Calculated properties

With DFT (PBEsol), we obtain for a Pd substitutional on Mo in Cr3Si-type Mo₃Pt (4.17% Pd) (remark: doubtful) a DOS near EF (about ±0.4 eV) of 0.934 states/eV per atom. With r2SCAN meta-GGA, we obtain for a Ni substitutional on Pd (5-fold site) in MgPd₄Sn₂ in R-3m (1 in 16) a DOS near EF (about ±0.4 eV) of 0.461 states/eV per atom. Calculations on a neutral Co vacancy in YbCoIn₅ in P4/mmm (28-atom cell) with HSE06 hybrid DFT (remark: doubtful) yield a DOS near EF (about ±0.4 eV) of 0.329 states/eV per atom. Calculations on a neutral Au vacancy (site 1 of 3) in CaAu₆Zn₆ in C2/m (26-atom cell) with DFT-LDA yield a DOS near EF (about ±0.4 eV) of 0.304 states/eV per atom.